First-principles data

Sc5Ga2Si (Fmmm), Mg substituting for Sc (11-fold site), 1 in 20 by DFT-PBEsol => density of states within about 0.4 eV of the Fermi level 1.043 states/eV per atom
Al1 Cu1 Ni1 Zr1(11-20) (P-6m2), 10.3 Å film by DFT-HSE06 => work function 4.32 eV
Ni7 Ta1 (P-6m2), Cu_{Ni} center (site 1 of 3), 1 in 21 by MACE-MPA-0 (machine-learned potential) => substitution energy -0.06 eV
ZrAuAl2 (Cmcm) by DFT-PBEsol => elastic Debye temperature 326.7 K
Au2 Ba1 Bi2 Ca1 (C2/m) by DFT-r2SCAN => density of states within about 0.4 eV of the Fermi level 0.092 states/eV per atom
TiBr2I (Cmcm), Ni substituting for Ti, 1 in 8 by rVV10 (remark: doubtful: the cells may be in different spin or electronic states, so their differences needn't come from the stated change) => density of states within about 0.4 eV of the Fermi level 0.855 states/eV per atom, spin polarisation near the Fermi level -7.39 %, net spin moment of the cell 1.764 μB
Na1 O6 Sr3 Ta1 (R-3c), neutral Vac_{Na} center, 44-atom cell by TASK => net spin moment of the cell 0.999 μB, largest spin moment on one atom 0.128 μB
P1 Rh1 Zr1 (Pnma), Fe_{Rh} center, 1 in 8 by DFT-r2SCAN => lattice constant a 6.491 Å, lattice constant b 3.793 Å, lattice constant c 7.366 Å, mean distance from the doped site to its 12 nearest neighbours 2.723 Å, change in volume per atom -1.127 %
La1 O2 (C2/m) by DFT (LDA) => calculated smallest direct gap 3.528 eV
ZnAlGaSe2S2 (P222) by SevenNet-l3i5 (machine-learned potential) => energy of formation -0.80 eV/atom
MgAu2AgAl2 (P-3m1), (10-10) surface, 11.6 Å film by BLYP => work function 4.17 eV
As2 Sc6 Se1 Te3 (P-1), P_{Te} center (site 1 of 2), 1 in 9 by DFT (LDA) => density of states within about 0.4 eV of the Fermi level 0.506 states/eV per atom
ordered Cd₀.₈₇₅Zn₀.₁₂₅S (Imm2) by r2SCAN+D4 => calculated widest gap near the Fermi level 0.738 eV, calculated gap between filled and empty levels 0.738 eV
fluorite-type NiSi₂, Co_{Si} center, 1 in 32 by DFT-PBEsol => density of states within about 0.4 eV of the Fermi level 0.291 states/eV per atom
Al1 La1 O6 Y2 (Pmn2₁), Ca_{La} center, 1 in 4 by DFT-HSE06 => calculated widest gap near the Fermi level 3.436 eV, calculated gap between filled and empty levels 1.522 eV, net spin moment of the cell 1 μB, largest spin moment on one atom 0.376 μB
WRu2Zn (P4/mmm), (110) surface, 6.5 Å film by MACE-MPA-0 (machine-learned potential) => surface energy 2.22 J/m2
Mn2 Zn5 (C2/c) by DFT-PBEsol (remark: not the ground state) => longitudinal speed of sound in a polycrystal 4.644 km/s, transverse speed of sound in a polycrystal 2.533 km/s, elastic Debye temperature 356.2 K
Nb4 O12 Sr3 (Im-3), W_{Nb} center, 1 in 8 by PBEsol+DMFT => largest lasting moment of a d shell in the paramagnet 0.104 μB, largest instantaneous moment of a d shell 1.442 μB
BeAg2SnTe4 (I-42m), (100) surface, 15.1 Å film by DFT-r2SCAN => surface energy 0.46 J/m2
Ga1 Rh6 V1 (P4/mmm), Ir_{Rh} center (next to 8 Rh and 4 V), 1 in 24 by DFT-HSE06 (remark: doubtful: it includes the strain energy of another functional's geometry) => substitution energy -0.09 eV
K2 O6 Ru1 Sc1 (Fm-3m), neutral Sc_{K} center, 40-atom cell, from the pure elements by r2SCAN+rVV10 => defect formation energy -4.82 eV
2H-YCuO2 (P63/mmc) by AK13 => calculated widest gap near the Fermi level 3.381 eV, calculated gap between filled and empty levels 3.381 eV; vs expt.: YCuO2 (phase not stated): optical gap = 3.5 eV
Rh3Sn (P63/mmc), neutral Rh-on-Sn antisite, 24-atom cell by SOGGA => density of states within about 0.4 eV of the Fermi level 1.069 states/eV per atom
Ac2 Mg1 O4(100) (I4/mmm), 9.8 Å film by DFT (LDA) => calculated band gap 2.04 eV
Al4 Ru1 Ta1 Ti2 (Pmm2), neutral Ti_{Ta} center, 32-atom cell by r2SCAN+SOC => density of states within about 0.4 eV of the Fermi level 0.639 states/eV per atom
Al4 Sc1 Y5 (P4/mmm), neutral Y_{Al} center (site 2 of 2), 40-atom cell by DFT-HSE06 => density of states within about 0.4 eV of the Fermi level 0.541 states/eV per atom
Cl1 O2 Sb1 Sr1 (P2₁/m) by SCAN+rVV10 (remark: doubtful: it includes the strain energy of another functional's geometry) => energy of formation -2.34 eV/atom
Al1 C1 Mo1 N1 (P3m1) by DFT-r2SCAN => density of states within about 0.4 eV of the Fermi level 0.384 states/eV per atom
Mg5 Pt1 Rh2 (Pbam), Ni_{Pt} center, 1 in 4 by optPBE-vdW => density of states within about 0.4 eV of the Fermi level 0.418 states/eV per atom
C3 Cr1 Ta1 Zr1(010) (Imm2), 8.9 Å film by HSEsol => net moment 0.44 μB/atom
Cu1 La1 Se3 Sr1 (P2₁/m) by WC (remark: doubtful: it includes the strain energy of another functional's geometry) => energy of formation -1.56 eV/atom
SrAuSbTe3 (P21/m), (010) surface, 8.8 Å film by DFT-r2SCAN => ionization energy 4.71 eV